Simulation summary

r2SCAN run on Ti3VN4 (Pm-3m) finished: vibrational Helmholtz energy A_vib at 50 K = 73 meV/atom, vibrational Helmholtz energy A_vib at 100 K = 73 meV/atom, vibrational Helmholtz energy A_vib at 200 K = 67 meV/atom, vibrational Helmholtz energy A_vib at 298 K = 55 meV/atom, vibrational Helmholtz energy A_vib at 600 K = -18 meV/atom, vibrational Helmholtz energy A_vib at 1000 K = -169 meV/atom
r2SCAN run on vanadium tetraphosphide (No. 15) finished: vibrational Helmholtz energy A_vib at 50 K = 57 meV/atom, vibrational Helmholtz energy A_vib at 100 K = 56 meV/atom, vibrational Helmholtz energy A_vib at 200 K = 48 meV/atom, vibrational Helmholtz energy A_vib at 298 K = 31 meV/atom, vibrational Helmholtz energy A_vib at 600 K = -57 meV/atom, vibrational Helmholtz energy A_vib at 1000 K = -231 meV/atom
r2SCAN+U run on Ni3Ag4Sb2O10 (No. 12) finished: vibrational Helmholtz energy A_vib at 50 K = 61 meV/atom, vibrational Helmholtz energy A_vib at 100 K = 59 meV/atom, vibrational Helmholtz energy A_vib at 200 K = 47 meV/atom, vibrational Helmholtz energy A_vib at 298 K = 28 meV/atom, vibrational Helmholtz energy A_vib at 600 K = -67 meV/atom, vibrational Helmholtz energy A_vib at 1000 K = -250 meV/atom
r2SCAN run on NiAsSe (No. 198) finished: vibrational Helmholtz energy A_vib at 50 K = 33 meV/atom, vibrational Helmholtz energy A_vib at 100 K = 30 meV/atom, vibrational Helmholtz energy A_vib at 200 K = 14 meV/atom, vibrational Helmholtz energy A_vib at 298 K = -13 meV/atom, vibrational Helmholtz energy A_vib at 600 K = -138 meV/atom, vibrational Helmholtz energy A_vib at 1000 K = -364 meV/atom
r2SCAN run on ZnGeAsP (No. 160) finished: vibrational Helmholtz energy A_vib at 50 K = 37 meV/atom, vibrational Helmholtz energy A_vib at 100 K = 34 meV/atom, vibrational Helmholtz energy A_vib at 200 K = 17 meV/atom, vibrational Helmholtz energy A_vib at 298 K = -10 meV/atom, vibrational Helmholtz energy A_vib at 600 K = -135 meV/atom, vibrational Helmholtz energy A_vib at 1000 K = -359 meV/atom
r2SCAN+rVV10 run on BiGeTe3 (No. 162) finished: vibrational Helmholtz energy A_vib at 50 K = 18 meV/atom, vibrational Helmholtz energy A_vib at 100 K = 9 meV/atom, vibrational Helmholtz energy A_vib at 200 K = -22 meV/atom, vibrational Helmholtz energy A_vib at 298 K = -65 meV/atom, vibrational Helmholtz energy A_vib at 600 K = -241 meV/atom, vibrational Helmholtz energy A_vib at 1000 K = -534 meV/atom
r2SCAN run on Ca2SnMoO6 (P21/c) finished: vibrational Helmholtz energy A_vib at 50 K = 62 meV/atom, vibrational Helmholtz energy A_vib at 100 K = 61 meV/atom, vibrational Helmholtz energy A_vib at 200 K = 52 meV/atom, vibrational Helmholtz energy A_vib at 298 K = 36 meV/atom, vibrational Helmholtz energy A_vib at 600 K = -51 meV/atom, vibrational Helmholtz energy A_vib at 1000 K = -223 meV/atom
r2SCAN run on intermetallic Fe7Co (No. 123) finished: vibrational Helmholtz energy A_vib at 50 K = 42 meV/atom, vibrational Helmholtz energy A_vib at 100 K = 40 meV/atom, vibrational Helmholtz energy A_vib at 200 K = 29 meV/atom, vibrational Helmholtz energy A_vib at 298 K = 7 meV/atom, vibrational Helmholtz energy A_vib at 600 K = -100 meV/atom, vibrational Helmholtz energy A_vib at 1000 K = -302 meV/atom
r2SCAN run on TiNiSi-type NiMnSi finished: vibrational Helmholtz energy A_vib at 50 K = 47 meV/atom, vibrational Helmholtz energy A_vib at 100 K = 46 meV/atom, vibrational Helmholtz energy A_vib at 200 K = 35 meV/atom, vibrational Helmholtz energy A_vib at 298 K = 15 meV/atom, vibrational Helmholtz energy A_vib at 600 K = -87 meV/atom, vibrational Helmholtz energy A_vib at 1000 K = -280 meV/atom
r2SCAN run on Be2RbPH2 (No. 63) finished: vibrational Helmholtz energy A_vib at 50 K = 110 meV/atom, vibrational Helmholtz energy A_vib at 100 K = 108 meV/atom, vibrational Helmholtz energy A_vib at 200 K = 98 meV/atom, vibrational Helmholtz energy A_vib at 298 K = 83 meV/atom, vibrational Helmholtz energy A_vib at 600 K = 8 meV/atom, vibrational Helmholtz energy A_vib at 1000 K = -140 meV/atom
r2SCAN+U run on Rb4Fe2O5 (C2/c) finished: vibrational Helmholtz energy A_vib at 50 K = 43 meV/atom, vibrational Helmholtz energy A_vib at 100 K = 39 meV/atom, vibrational Helmholtz energy A_vib at 200 K = 19 meV/atom, vibrational Helmholtz energy A_vib at 298 K = -10 meV/atom, vibrational Helmholtz energy A_vib at 600 K = -138 meV/atom, vibrational Helmholtz energy A_vib at 1000 K = -366 meV/atom
r2SCAN+U run on magnesium nickel oxide MgNi2O4 (No. 141) finished: vibrational Helmholtz energy A_vib at 50 K = 75 meV/atom, vibrational Helmholtz energy A_vib at 100 K = 74 meV/atom, vibrational Helmholtz energy A_vib at 200 K = 68 meV/atom, vibrational Helmholtz energy A_vib at 298 K = 56 meV/atom, vibrational Helmholtz energy A_vib at 600 K = -15 meV/atom, vibrational Helmholtz energy A_vib at 1000 K = -165 meV/atom